formula, space group, system, method, remark, result, experimental value
LaZn3Si2, P6/mmm, -, PET-OMAD-S (machine-learned potential), without LO-TO splitting, top optical phonon 310 cm⁻¹, -
TiSiC2, P63mc, -, GGA-PBE, -, volume 11.8 Å³ per atom, -
zincblende SiGe, -, -, r²SCAN+rVV10, -, bulk modulus 86 GPa, -
CrMoO6, P4/mmm, using the WMoO6 cell parameters, GGA-PBE, doubtful, spin polarisation near the Fermi level -49.26 %, -
monoclinic Nb6C5, C2/m, ε_biax = +1.2% in the (001) plane, optB88-vdW, -, theoretical band gap 0.00 eV, "unstrained Nb6C5 (phase not stated): band gap = 0 eV (a metal, no gap)"
willemite-II Si3N4, I-43d, +1% uniaxial strain along [001], LDA, -, theoretical band gap 3.88 eV, unstrained Si3N4 (amorphous): band gap = 5.0 eV (stoichiometric)
W2MoS6O3, Cmmm, at 1 GPa, GGA-PBE, -, density of states within about 0.4 eV of the Fermi level 0.306 states/eV per atom, -
FeOCl (iron(III) oxychloride), P2/c, -, SCAN, -, net moment 0.00 μB per atom, -
HfGe2SiO8, Cmmm, "+3.6% uniaxial strain along [010], other dimensions held", GGA-PBE, -, mean electron mass 0.32 electron masses, -
trigonal tellurium, P3121, "+1.5% (11-20) biaxial strain, out-of-plane dimension fixed", LDA, -, lowest optical phonon at the zone centre (negative if imaginary) 77.44 cm⁻¹, -
CoPdNi2, Pmm2, ε_biax = -1.2% in the (010) plane, PET-OMat-S (machine-learned potential), -, volume 11.9 Å³ per atom, -
TiSbI, P3m1, at p = 1 GPa, HSE, -, theoretical smallest direct gap 0.865 eV, -